With transition-state theory on rev-vdW-DF2//r2SCAN+rVV10, we obtain for iodoethane adsorbed on a-SiO2 slab with 4.1 surface OH per nm² (supercell area of 1.45 nm²) (remark: not checked against measurements; one patch of a glass that a learned potential made; the slab has a lower form) a Arrhenius activation energy of molecular desorption (250 °C) of 0.61 eV, a log10 of the rate constant of molecular desorption in s⁻¹ (150 °C) of 8.9, a log10 of the rate constant of molecular desorption in s⁻¹ (250 °C) of 10.3, a log10 of the rate constant of molecular desorption in s⁻¹ (350 °C) of 11.3 and a log10 of the rate constant of molecular desorption in s⁻¹ (450 °C) of 11.9.